Calculated properties

Compound, Symmetry, System, Method, Remark, Net moment [μB/atom]
Mn2PtCu, F222, -, GGA-PBEsol, not the ground state, 1.88
Cs2CrF6, Fm-3m, "(110) surface plane, 6.3-Å-thick slab", GGA-PBEsol, -, 0.22